Calculated properties

With rev-vdW-DF2//r2SCAN+rVV10, we obtain for the reaction RuCp2 → C10H9Ru* + H* (by C-H scission; RuCp2 = bis(cyclopentadienyl)ruthenium) at a full inhibitor layer of trimethoxy(propyl)silane (bound by Si(nPr)(OMe)3 → SiC6H15O3* + ½ H2; 1.9 per nm²) on bare Ru(0001) (1.57 nm² cell) (remark: not checked against measurements; the inhibitors move aside, over an unknown barrier) a saddle-point energy relative to the isolated reactants of 0.60 eV, a transition-state energy relative to the adsorbed state of 1.22 eV, a change in transition-state energy due to the inhibitor (inhibited − uninhibited, most favorable site on each) of 2.31 eV and a ΔE_rxn (separated reactants → adsorbed products) of -0.02 eV.
Calculations on an O atom (bonded to 1 In and 2 Ga; to 1 In, 1 Ga and 1 Zn without the defect; 1.56 Å from the defect) at an O vacancy (charge 0; the missing O was bonded to 2 Ga and 1 Zn; nearest metals Ga at 2.1 Å, Ga at 2.4 Å, Zn at 2.6 Å, In at 3.6 Å and In at 3.6 Å) in a-InGaZnO4 at a low density of 4.75 g/cm³ with HSE06 on r2SCAN geometries (remark: such values missed their lab check; a learned potential made the glass) yield a C_Q(¹⁷O) of 5.93 MHz.